DFT results

Pd15AuNi8Zn8 in F-43m / GGA-PBEsol / DOS near E_F (about ±0.4 eV) 1.254 states/eV per atom / spin polarization ratio near the Fermi energy -37.09 % / maximum local spin moment 0.408 Bohr magnetons
Re₃Ti₅ in Pmm2 / r²SCAN / DOS near E_F (about ±0.4 eV) 1.120 states/eV per atom / G_VRH 81.78 GPa / Hill-averaged Young's modulus 213.4 GPa / Poisson's ratio (Hill) 0.305 / polycrystalline P-wave velocity 5.254 km s⁻¹ / aggregate shear-wave velocity V_S 2.785 km s⁻¹
C₃GeSi₄ in Pmn2₁, phosphorus substituting for carbon (site 1 of 3), 1 in 12 / HSE / DOS near E_F (about ±0.4 eV) 0.111 states/eV per atom
BaCu2Al3 in P6/mmm, Li substituting for Cu, 1 in 12 / GGA-PBEsol / DOS near E_F (about ±0.4 eV) 0.373 states/eV per atom
CdI2-type Te₂Ti, germanium substituting for tellurium, 1 in 18 / r²SCAN+D3(BJ) / DOS near E_F (about ±0.4 eV) 0.435 states/eV per atom
CTi₂V in P6₃/mmc, neutral vacant carbon site, 32-atom cell / DFT-LDA (remark: doubtful: the cells may differ in a second way, such as a distortion that only some of them made, so their differences needn't come from the stated change) / DOS near E_F (about ±0.4 eV) 1.078 states/eV per atom
GaTi₅ in P2/m / r²SCAN / DOS near E_F (about ±0.4 eV) 1.181 states/eV per atom
CZn in P6₃/mmc / r²SCAN / DOS near E_F (about ±0.4 eV) 0.136 states/eV per atom
Ba2SrAg2 in P4/mbm, neutral Ba-on-Sr antisite, 30-atom cell / HSE / DOS near E_F (about ±0.4 eV) 0.645 states/eV per atom
Ga4Al2N3AsP2 in R3 / GGA-PBEsol / DOS near E_F (about ±0.4 eV) 0.091 states/eV per atom / E_mix (ref. Ga₄Al₂N₃P₃ and Ga₄Al₂N₃As₃, both R3) 3.150 meV/atom
Au4In3SnSb4 in Cm / GGA-PBEsol / DOS near E_F (about ±0.4 eV) 0.359 states/eV per atom
Ba₃Hf₂O₉V in P3̄m1 / HSE (remark: doubtful) / DOS near E_F (about ±0.4 eV) 0.000 states/eV per atom